Calculated properties

1. SrBeF4 (space group P21/c): DFT (r2SCAN) magnetization M 0.00 μB per atom
2. ZrMo5Tc6 (space group P4/mmm): DFT (r2SCAN) magnetization M 0.00 μB per atom
3. Ca5Au3 (space group I4/mcm): DFT (r2SCAN) magnetization M 0.00 μB per atom
4. ZnGa2SiN4 (space group I-42m): DFT (r2SCAN) magnetization M 0.00 μB per atom
5. Li(NH3)I (space group Cmc21): vdW-DF3-opt2 magnetization M 0.00 μB per atom
6. ZrOs2 (space group I4/mmm): DFT (PBE) magnetization M 0.00 μB per atom
7. B2 ScCu: DFT (r2SCAN) magnetization M 0.00 μB per atom
8. BaAg2O2 (space group P-3m1): r2SCAN+rVV10 magnetization M 0.00 μB per atom